Calculated properties

## Cd4SnS3Te2 (Cm), neutral Te vacancy (next to 3 Cd and 3 Sn), 30-atom cell
HSE06 results
near-Fermi-level density of states (DOS, window half-width ≈ 0.4 eV): 0.131 states/eV per atom

## ZrNb3N4 (zirconium niobium nitride) (P-6m2)
LDA results
near-Fermi-level density of states (DOS, window half-width ≈ 0.4 eV): 0.271 states/eV per atom

## Fe3GeTe2 (P63/mmc), neutral Te vacancy, 36-atom cell
rVV10 results
near-Fermi-level density of states (DOS, window half-width ≈ 0.4 eV): 0.782 states/eV per atom
spin polarization near EF: -18.79 %
net μ_spin per cell: 38.43 μ_B
max. atomic spin moment ms: 2.550 μ_B

## BiMnS2Cl (Pnma), neutral S_Bi, 40-atom cell
sX-LDA results
remark: not the ground state; doubtful: the cells may be in different spin or electronic states, so their differences needn't come from the stated change
calculated largest gap near EF: 1.231 eV
calculated highest occupied to lowest unoccupied eigenvalue gap: 0.112 eV
net μ_spin per cell: 39 μ_B

## BaVF6 (barium vanadium fluoride) (R-3m)
r2SCAN+rVV10 results
remark: doubtful
me*: 7.73 m_0

## Sr-La-Cu compound SrLa2Cu6, (10-10) film, about 13 Å thick ({11-20} on the underlying hexagonal axes), with Li for the outermost Cu
HISS results
total magnetic moment per atom: 0.14 μB/atom

## Pb7Se6Te(0 0 1) slab (C2/m), 9.6 Å film
LDA results
remark: doubtful: it includes the strain energy of another functional's geometry
γ_surf: 0.46 J/m²

## SrHOI (Pnma), (010) surface, 8.4 Å film
PBEsol+D3(BJ) results
remark: doubtful: it includes the strain energy of another functional's geometry
γ_surf: 0.68 J/m²

## BeAg2I4 (beryllium silver iodide) (I-42m)
r2SCAN results
formation energy per atom: -0.60 eV/atom

## CaLa2Te3 (calcium lanthanum telluride) (P-3m1), (10-10) face, 11.7 Å film
r2SCAN results
average nearest-neighbor distance: 3.118 Å
slab thickness d between the centres of the outermost atoms: 10.31 Å
min. internuclear distance: 3.018 Å

## Ti2W2N3 (I4/mmm), C substituting for N (next to 4 Ti and 2 W), 1 in 15
HSE06 results
energy of substitution: 1.06 eV

## V-Fe-Ir compound V6FeIr (Pm-3)
AM05 results
remark: doubtful: it includes the strain energy of another functional's geometry
formation energy per atom: -0.34 eV/atom

## RbScO2 (I-42d), (110) surface, 10.5 Å film
SCAN+rVV10 results
remark: doubtful: it includes the strain energy of another functional's geometry
γ_surf: 1.14 J/m²

## TiV7O16 (titanium vanadium oxide) (P1)
BEEF-vdW results
remark: doubtful: it includes the strain energy of another functional's geometry
alloy formation enthalpy from the Pbca parent compounds TiO2 and VO2: 7.558 meV atom⁻¹

## Fe-Pt-Pd compound Fe2PtPd (P2/m), Au_Pt, 1 in 8
r2SCAN results
near-Fermi-level density of states (DOS, window half-width ≈ 0.4 eV): 0.604 states/eV per atom
spin polarization near EF: -59.92 %
net μ_spin per cell: 56.11 μ_B
max. atomic spin moment ms: 3.280 μ_B

## VW2Fe4Ga (Pmmm)
PBEsol results
calculated band gap: 0.00 eV